First-principles data

With hybrid DFT (HSE06), we obtain for tetragonal MgLi$_{2}$SnS$_{4}$ (magnesium lithium tin sulfide) [I$\bar{4}$2m] a computed band gap of 3.43 eV. With DSH, we obtain for tetragonal MgSc$_{2}$SiN$_{4}$ [I$\bar{4}$2m] a computed band gap of 4.19 eV. With DFT (r2SCAN), we obtain for tetragonal Ti$_{2}$Si (titanium silicide) [I4/mcm] (on the lattice of V2Si) a computed band gap of 0.00 eV. Calculations on trigonal PbSn$_{2}$Te$_{3}$ (lead tin telluride) [P$\bar{3}$m1] with hybrid DFT (HSE06) yield a computed band gap of 0.52 eV. Calculations on monoclinic Ga$_{3}$BN$_{3}$P [Cm] (at 9 GPa) with DFT-PBEsol yield a computed band gap of 0.00 eV. With hybrid DFT (HSE06), we obtain for hexagonal VPdS$_{2}$ (vanadium palladium sulfide) [P$\bar{6}$m2] a computed band gap of 0.00 eV. With hybrid DFT (HSE06), we obtain for orthorhombic Li$_{2}$HgGeS$_{2}$Se$_{2}$ [Fmm2] (+1% biaxial strain in the (001) plane) a computed band gap of 2.08 eV. With DFT-PBEsol, we obtain for tetragonal HfTi$_{3}$N$_{2}$ (hafnium titanium nitride) [P4mm] (+1.5% uniaxial strain along [001]) a computed band gap of 0.00 eV.